Calculated properties

B3LYP-D4/C-PCM run on second transition state in the aqueous cleavage of the Si-H bond of SiH2(SiH3)-H (a cluster model of silicon) by NH2O⁻, 3 further explicit waters, etchant at 1 mol/L, associative path; at this point: Si-H breaks and H transfer finished: internuclear distance of the scissile Si–H bond to the leaving group = 2.115 Å, modulus of the imaginary frequency ωi = 692 cm-1
LC-ωPBE-D3(BJ)/SMD//B3LYP-D4 run on Y–O bond cleavage in YF2(H2O)-OY(OH)2(H2O) (a cluster model of Y2O3) by H2O2 in aqueous solution with the reagent's O–O bond left intact, 1 M etchant, 3 more waters treated explicitly, bond from the metal to the incoming group forms first (remark: this method missed its lab check; the metal has fewer neighbors than in many solids, so may react far more easily than its film; the metal may hold too few waters; ωB97M-V's barriers on metals are below measured ones; forms with a further bridge, which can be much lower, were left out) finished: log10 of the Eyring rate constant per bond (s⁻¹) at 25 °C and 1 M etchant = 5.6
r2SCAN run on diffusion of the pair of substitutional Cu and a vacancy on Si sites along the coincidence interface of tetragonal MoSi2(110) with Ti-terminated TiN(111), 4:9 coincidence cell, rotation angle 0.1°, TiN strained by 0.9% and 0.6% (remark: this method missed its lab check; an idealized interface) finished: diffusion barrier along [-111] = 1.82 eV, in-plane hopping barrier perpendicular to [-111] = 1.82 eV, lowest-direction migration energy relative to bulk = 1.22 eV, migration barrier in the easiest direction minus the bulk's, plus the segregation energy = -0.01 eV
r2SCAN run on In2O3 in the amorphous state, O atom (bonded to 3 In; 3.46 Å from the defect) at interstitial H (charge +1; as a hydroxyl; nearest metals In at 2.6 Å, In at 2.7 Å, In at 3.1 Å, In at 3.3 Å and In at 3.4 Å) (remark: not checked against measurements; a learned potential made the glass; includes a lasting rearrangement of the glass; without the cell's charged background, about 0.2 eV higher per unit of positive charge; with the core hole its sign may differ) finished: O 1s binding energy shift without final-state effects, relative to the O average in the defect-free film = -0.16 eV, initial-state oxygen 1s core-electron binding energy minus that of the same atom without the defect = -0.08 eV
rev-vdW-DF2 run on dissociation of adsorbed CH3CH(CH3)NH2 into adsorbed CH3CH(CH3)NH and H on the Co/Si-terminated CoSi2(110) surface finished: length of the breaking N-H bond in the transition state = 1.34 Å, magnitude of the imaginary vibrational wavenumber at the saddle point, slab kept rigid = 1153 cm-1, net Bader charge of the adsorbate at the transition state = -0.35 e, ΔZPE‡ (forward) = -0.19 eV
r2SCAN ΔSCF on r2SCAN+rVV10 geometries run on non-crystalline HfO2 carrying 6.7 OH per nm² of surface, Cl atom (bonded to Si; accepting 2 H bonds from O) of intact adsorbed SiH3Cl, adsorbed at an areal density of 0.84/nm² (remark: its lab check passed, but had no case like this; one small patch, and a learned potential made the glass; at best metastable, as a reacted form is lower) finished: Cl 2p3/2 core ionization energy (relative to the vacuum level of the surface with no adsorbate, calibrated using one experimental peak) = 202.75 eV
RPBE on r2SCAN geometries run on La atom dissolved interstitially in amorphous Ir45Ta55, inserted into the largest voids, then relaxed, average over sites (remark: not checked against measurements; a learned potential made the glass; other atoms move most in some hops; some hops end in hardly any well) finished: dissolution energy at the saddle point of the lowest-barrier hop, relative to bulk La = 4.01 eV
RPBE run on titanium mononitride (TiN) (Fm-3m), ordered alloy formed by replacing 1 out of every 8 N atoms with F, neutral Ti8N7F cell of symmetry Fm-3m, in tension along [100], other stresses relaxed finished: true axial stress σt under 1% tensile strain = 3.79 GPa, true axial stress σt under 2.5% tensile strain = 8.66 GPa, true axial stress σt under 5% tensile strain = 14.9 GPa, true axial stress σt under 7.5% tensile strain = 19.1 GPa, true axial stress σt under 10% tensile strain = 21.1 GPa, true axial stress σt under 12.5% tensile strain = 21.3 GPa
DD-PBE0 on HSE06 geometries run on ordered Hf0.5Zr0.5O2 (Pc), defect pair of a substitutional Si impurity at the Hf site and H at an interstitial site, polar orthorhombic phase, Hf and Zr in alternate (001) planes, charge 0, spin 1/2, about C1 symmetry, nucleus: Hf with 7 O at 2.09 to 2.28 Å, 3.17 Å from the atom with the most spin (remark: this charge is never the stable one) finished: spin density integrated over the atom's Voronoi cell = 0.003 electrons
HSE06 ΔSCF on r2SCAN geometries run on baddeleyite (zirconium dioxide), defect pair of a substitutional Ge impurity at the Zr site and a substitutional Ta impurity at the Zr site, charge +1, atom: Ta with 7 O at 1.94 to 2.28 Å, part of the defect (remark: such values missed their lab check, which had only other elements; the frozen core may make Ta's shifts 10 to 20% too large) finished: Ta 4f core-level binding energy shift relative to substitutional Ta on the Zr site in charge state +1 = -0.23 eV
LAK on r2SCAN geometries run on GaP:C (F-43m, [C] = 1.5×10²¹ cm⁻³, 6.25% of the Ga sublattice), periodic dopants in charge state q = 0, undoped lattice parameters from r2SCAN, w/o SOC (remark: not checked against measurements) finished: magnetic moment per dopant atom = 0.66 Bohr magnetons, local magnetic moment of C = 0.09 Bohr magnetons, contribution of C's neighbours to the magnetic moment = 0.15 Bohr magnetons
DD-r2SCAN run on wurtzite zinc(II) oxide (P6_3mc), defect pair of a substitutional Ga impurity at the Zn site and an O vacancy, spin magnetic moments of 0 and 1 μB in charge states +3 and +2, respectively, metastable in charge state +3 (remark: one charge is never the lowest (negative U); the pair isn't bound at some charges) finished: ΔQ (+3/+2) = 5.75 amu^½ Å, largest single-atom relaxation between charge states +3 and +2 = 0.55 Å